ordered Sc0.6Al0.4N (R-3m), applied [1-100]–[0001] shear of +1.5% by DFT (PBEsol) (remark: doubtful) → electron effective mass m* 0.32 m_0
ordered Ge0.5Si0.5O2 (P-3m1) by HSE06 hybrid DFT → computed bandgap energy 5.63 eV
SbAsSe2Te, 2D form by PET-OMat-S+D3(BJ) (machine-learned potential) → minimum optical phonon frequency ω_min at the Γ point (imaginary modes negative) 51.54 cm-1
Pb2TiSnO6 (I4mm) by DFT (PBE) → hole eff. mass (directional harmonic avg.) 0.634 m_0
TiCoCu2 (P4mm), +1.5% biaxial strain in (001), no Poisson relaxation by DFT (PBE) → density of states at the Fermi level 0.521 states/eV per atom, avg. Fermi velocity v_F 3.231 10⁵ m/s, strain energy E_s 4.701 meV per atom
ZnHgSTe (P3m1) by Stillinger-Weber (force field) → elastic constant C44 21.65 GPa, ν (Hill average) 0.336, aggregate compressional wave velocity V_P 3.814 km/s, transverse wave speed c_T in a polycrystalline solid 1.895 km/s, Debye temperature from elastic constants 212.0 K
Hf3Zr2Si4N (R3m) by DFT (PBE) (remark: doubtful: it includes the strain energy of another functional's geometry) → formation energy from the elements -0.69 eV per atom
ordered W0.25Mo0.75C (P63/mmc), biaxial ε_∥ = +1.2%, (0001) plane by SCAN → DOS near E_F (about ±0.4 eV) 0.345 states/eV per atom
ordered Ga0.5Al0.5N (P3m1), biaxial ε_∥ = +3%, (0001) plane by DFT (PBEsol) → minimum optical phonon frequency ω_min at the Γ point (imaginary modes negative) 188.0 cm-1
GeNbCSn (Pmm2), at 4.5 GPa by MS2 → DOS near E_F (about ±0.2 eV) 0.468 states/eV per atom, avg. Fermi velocity v_F 4.708 10⁵ m/s
ordered Hf0.5Ti0.5OsAs (Amm2), biaxial ε_∥ = +0.5%, (100) plane by DFT-LDA (remark: doubtful: the average over energy may be far from the value at the Fermi level itself, and can even change the other way) → DOS near E_F (about ±0.4 eV) 0.586 states/eV per atom
MnNiP (P-62m) by DFT (PBE) → cell volume per atom 11.4 Å³/atom